{"formula": "quartz (SiO₂)", "sg": "P3₂21", "case": "B-for-Si substitution (BSi), charge +1, spin 1, about C2 symmetry, nucleus: O with 2 Si at 1.59 to 1.63 Å, 2.61 Å from the atom with the most spin, mean of 2 alike", "xc": "HSE", "remark": "a lower, rearranged state exists; HSE06, which gave the structure, may spread the hole too far", "¹⁷O A-tensor eigenvalue of smallest magnitude [MHz]": 2.19, "intermediate-magnitude principal value of the ¹⁷O hyperfine tensor [MHz]": 2.25, "¹⁷O principal hyperfine coupling constant (largest in magnitude) [MHz]": -11.5, "core-polarization contribution to the ¹⁷O isotropic hyperfine coupling constant [MHz]": 3.73}
{"formula": "theta-Al₂O₃", "sg": "C2/m", "case": "O vacancy neighboring the Al vacancy (VO–VAl), charge +2, spin 3/2, on the Al site with 4 O at a mean 1.77 Å and the O site with 3 Al at a mean 1.83 Å, about Cs symmetry, nucleus: O with 3 Al at 1.79 to 1.94 Å, 4.77 Å from the atom with the most spin, mean of 2 alike", "xc": "HSE", "remark": "the ground state is unsure", "¹⁷O A-tensor eigenvalue of smallest magnitude [MHz]": 11.3, "intermediate-magnitude principal value of the ¹⁷O hyperfine tensor [MHz]": 11.6, "¹⁷O principal hyperfine coupling constant (largest in magnitude) [MHz]": -62.7, "core-polarization contribution to the ¹⁷O isotropic hyperfine coupling constant [MHz]": 21.0}
{"formula": "monoclinic HfO₂", "case": "O vacancy neighboring an Y-for-Hf substitution (VO–YHf), charge 0, spin 1/2, on the O site with 3 Hf at a mean 2.08 Å, about C1 symmetry, nucleus: O with 3 Hf at 2.05 to 2.11 Å, 2.11 Å from the atom with the most spin", "xc": "HSE", "¹⁷O A-tensor eigenvalue of smallest magnitude [MHz]": -2.02, "intermediate-magnitude principal value of the ¹⁷O hyperfine tensor [MHz]": -2.47, "¹⁷O principal hyperfine coupling constant (largest in magnitude) [MHz]": -11.9, "core-polarization contribution to the ¹⁷O isotropic hyperfine coupling constant [MHz]": 1.45}
{"formula": "InGaZnO₄", "sg": "P2/m", "case": "Ga vacancy neighboring a Si-for-Ga substitution (VGa–SiGa), Ga and Zn ordered in rows, charge -1, spin 1/2, about C1 symmetry, nucleus: O with 2 Ga at 1.89 to 2.20 Å and 2 Zn at 1.98 to 1.99 Å, 2.55 Å from the atom with the most spin", "xc": "HSE", "remark": "this charge is never the stable one", "¹⁷O A-tensor eigenvalue of smallest magnitude [MHz]": -9.90, "intermediate-magnitude principal value of the ¹⁷O hyperfine tensor [MHz]": -10.0, "¹⁷O principal hyperfine coupling constant (largest in magnitude) [MHz]": -56.2, "core-polarization contribution to the ¹⁷O isotropic hyperfine coupling constant [MHz]": 12.7}